According to DFT (PBEsol), Cd6S5Se in P-3m1 (remark: doubtful) has a density of states within about 0.4 eV of the Fermi level of 0.097 states/eV per atom.

According to EAM (force field), Ag1 Al3 Cu1 in P3m1 has an elastic constant C11 of 55.00 GPa, an elastic constant C12 of 94.17 GPa, an elastic constant C13 of 60.58 GPa, an elastic constant C33 of 120.1 GPa and an elastic constant C44 of 5.38 GPa.

According to LAK, Li2CuVS4 in P-42m has a formation energy of -1.16 eV per atom.

At the MACE-MPA-0 (machine-learned potential) level, FePt2Ni in P4/mmm shows a volume of 13.8 Å³ per atom.

According to DFT (PBEsol), Al1 Ga1 In2 O6 in R3 has a formation energy of -2.07 eV per atom.

According to DFT-LDA, As substituting for S (site 1 of 3) in SnGeS3Se in P1 (1 in 18) (remark: doubtful: it includes the strain energy of another functional's geometry) has a substitution energy of 1.56 eV.

At the DFT-LDA level, the (110) N5 Ti4 Zr1 surface in I4/mmm (8.5 Å thick) shows a density of states within about 0.2 eV of the Fermi level of 0.472 states/eV per atom.

At the revTPSS level, the (010) surface of Ta2O5 in Pmmn (6.6 Å film) shows an electron affinity of 3.66 eV. In the lab, Ta2O5 (phase not stated) shows an electron affinity of 3.3 eV.